DFT results

- amorphous In2O3, H atom (neighbours In at 1.84 Å (which has 4 O), In at 2.00 Å (5 O); nearest O at 2.50 and 2.50 Å) at interstitial H (charge -1; as H on metal; nearest metals In at 1.8 Å, In at 2.0 Å, In at 3.1 Å, In at 3.2 Å and In at 3.2 Å): LAK on r2SCAN geometries (remark: such values missed their lab check, which had only other elements; a learned potential made the glass; usually not the lowest form at this charge) NQCC C_Q for ²H 0.069 MHz, electric-field-gradient (EFG) asymmetry η 0.04